DFT (PBEsol) gives cubic MnSn$_4$ (#229) a lowest optical-branch frequency at the BZ center (negative for an imaginary mode) of -27.28 cm⁻¹.
PET-OMat-S (machine-learned potential) predicts that InAuNiSn (P3m1) (+1.5% biaxial strain in the (11-20) plane) has an atomic volume of 20 Å³ per atom.
MACE-MPA-0+D3(BJ) (machine-learned potential) gives AlPSiSe (P3m1) an elastic modulus C$_{44}$ of 18.28 GPa and a Hill-averaged Poisson ratio of 0.259.
HSE06 hybrid DFT gives monoclinic K$_3$BrCl$_2$F$_6$ (#12) a mixing enthalpy with respect to R$\bar{3}$m KClF$_2$ and R$\bar{3}$m KBrF$_2$ of 0.718 meV per atom.